Computed values

Formula	Symmetry	System	Functional	Remark	Calculated band gap [eV]
Sb2AsClBr2	Pmn21	sheet, 1 layer	PBE+D3(BJ)	doubtful: the cell's symmetry or starting geometry may have kept it from a lower structure	0.24